Compound  Symmetry  Case  Theory  Result
monoclinic Sr6P3N  P2_1/c  -  DFT-r2SCAN  mass density 3.59 g/cc; signed distance to the hull of all other phases (positive above) 38 meV atom⁻¹; cohesive energy Ec 3.69 eV per atom
orthorhombic Ni8GaAs2  Immm  -  DFT-PBEsol  mass density 9.04 g/cc; signed distance to the hull of all other phases (positive above) 31 meV atom⁻¹; electronic DOS g(EF) 0.51 per eV per atom
orthorhombic Sc7Co2Te2  Imm2  -  DFT-r2SCAN  mass density 4.87 g/cc; signed distance to the hull of all other phases (positive above) 32 meV atom⁻¹; cohesive energy Ec 4.42 eV per atom; electronic DOS g(EF) 0.66 per eV per atom
Lu3Cu3Ga8  Immm  -  DFT-r2SCAN  mass density 9.07 g/cc; signed distance to the hull of all other phases (positive above) 1 meV atom⁻¹; cohesive energy Ec 3.86 eV per atom; electronic DOS g(EF) 0.29 per eV per atom
monoclinic TlLaP2S6  P2_1/c  -  DFT-r2SCAN  mass density 3.99 g/cc; signed distance to the hull of all other phases (positive above) -24 meV atom⁻¹; cohesive energy Ec 4.06 eV per atom
monoclinic BiSb3Se6  P2_1/m  -  r2SCAN+rVV10  mass density 6.23 g/cc; cohesive energy Ec 3.04 eV per atom
orthorhombic HfTaN3  Pnma  -  DFT-r2SCAN  mass density 12.74 g/cc; signed distance to the hull of all other phases (positive above) 87 meV atom⁻¹; cohesive energy Ec 7.20 eV per atom; electronic DOS g(EF) 0.07 per eV per atom
tetragonal MnCuZn6  P4/mmm  -  DFT-r2SCAN  mass density 7.85 g/cc; signed distance to the hull of all other phases (positive above) 27 meV atom⁻¹; cohesive energy Ec 2.06 eV per atom; electronic DOS g(EF) 0.27 per eV per atom
tetragonal LaZn2Al2  I4/mmm  -  DFT-r2SCAN  mass density 5.46 g/cc; signed distance to the hull of all other phases (positive above) -35 meV atom⁻¹; cohesive energy Ec 3.32 eV per atom; electronic DOS g(EF) 0.30 per eV per atom
ScHf5  P-62m  -  BEEF-vdW  mass density 11.48 g/cc; signed distance to the hull of all other phases (positive above) -6 meV atom⁻¹; electronic DOS g(EF) 0.66 per eV per atom
tetragonal ZrCoGa5  P4/mmm  -  r2SCAN+rVV10  mass density 7.55 g/cc; signed distance to the hull of all other phases (positive above) -21 meV atom⁻¹; cohesive energy Ec 4.16 eV per atom; electronic DOS g(EF) 0.31 per eV per atom
hexagonal Zr2CBi  P6_3/mmc  spin polarization neglected  DFT-r2SCAN  mass density 8.89 g/cc; cohesive energy Ec 6.07 eV per atom; electronic DOS g(EF) 0.454 per eV per atom
tetragonal Sr2AlO3Br  P4/nmm  -  DFT-r2SCAN  mass density 4.76 g/cc; signed distance to the hull of all other phases (positive above) 34 meV atom⁻¹; cohesive energy Ec 5.47 eV per atom
orthorhombic Hf3Zr5N2  Ibam  -  DFT-r2SCAN  mass density 9.02 g/cc; signed distance to the hull of all other phases (positive above) 110 meV atom⁻¹; cohesive energy Ec 6.44 eV per atom; electronic DOS g(EF) 0.83 per eV per atom
monoclinic CdAu2GeSe2S2  C2  -  r2SCAN+rVV10  mass density 7.07 g/cc; signed distance to the hull of all other phases (positive above) 96 meV atom⁻¹; cohesive energy Ec 3.33 eV per atom
orthorhombic SrAu2In2  Pnma  -  r2SCAN+rVV10  mass density 9.71 g/cc; signed distance to the hull of all other phases (positive above) -12 meV atom⁻¹; cohesive energy Ec 3.60 eV per atom; electronic DOS g(EF) 0.43 per eV per atom